Within r2SCAN, Er_Si in zinc-blende Ge0.5Si0.5 [F-43m] (ordered structure, charge state +1, off-center Er) (remark: rough, as its electronic state depends on the k-points) is found to have an off-centre shift of erbium relative to the lattice site of 0.80 Å. An erbium atom occupying a tin lattice site in rutile SnO2 [P4_2/mnm, No. 136] (in the q = -1 charge state) was studied in r2SCAN, where its off-centre shift of erbium relative to the lattice site equals 0.00 Å.